{"compound": "bare Ru(0001) slab", "system": "TiBr4 adsorbed on a full inhibitor layer of (dimethylamino)trimethylsilane (bound by SiMe3(NMe2) → SiC5H14N* + ½ H2; 1.9 per nm²), surface cell area 1.57 nm²", "method": "r²SCAN+rVV10", "remark": "it binds more strongly between the inhibitors; the adsorbed precursor is ionized, so this holds only at about one per cell", "shortest distance from the molecule's Br to the surface's Ru [angstrom]": 3.55, "precursor Ti height above the top non-hydrogen atom of the undisturbed layer [angstrom]": 1.4, "net Bader charge on the adsorbed molecule [e]": -0.58}